crystal; symmetry; theory; remark; average discharge voltage to a 1.5 V cutoff vs. Li metal (RPA) [V]
YBi(BO3)2; R-3; the RPA on a reaction (on r2SCAN's orbitals, with some energies from r2SCAN); from its rivals; 2.45